First-principles data

RPBE on rescaled r²SCAN geometries predicts that P trapped at a vacancy in Ti [P63/mmc] (vacancies in equilibrium, under 1 bar of P2, if no compound forms) (remark: not checked against measurements; beyond the dilute limit, so only a formal value) has a log10 of the solubility in P atoms per host atom (100 °C) of 25.5, a log10 of the solubility in P atoms per host atom (400 °C) of 12.2 and a log10 of the solubility in P atoms per host atom (800 °C) of 6.2.